Relaxed structures from a DFT study of the gas-phase protolysis TiH(CH3)Cp2 + H2 → TiH2Cp2 + CH4

They can include metastable forms and fragments. Learned potentials proposed many of the starting structures.

A free molecule (10 C, 12 H and 1 Ti atoms, singlet), relaxed in ωB97X-D3(BJ):
23
pbc="F F F"
Ti -0.178 -0.08 0.375
C 1.507 -0.974 -1.017
H 1.731 -0.539 -1.99
C 0.555 -1.989 -0.761
H -0.092 -2.461 -1.501
C 0.565 -2.265 0.633
H -0.04 -3.011 1.143
C 1.519 -1.406 1.239
H 1.775 -1.377 2.296
C 2.092 -0.602 0.216
H 2.84 0.179 0.359
C -0.367 1.483 -1.384
H 0.285 1.438 -2.256
C -0.105 2.19 -0.187
H 0.789 2.775 0.027
C -1.197 1.982 0.699
H -1.305 2.409 1.693
C -2.13 1.133 0.047
H -3.08 0.795 0.453
C -1.607 0.819 -1.237
H -2.073 0.164 -1.975
H -0.067 0.269 2.011
H -1.415 -0.933 1.118
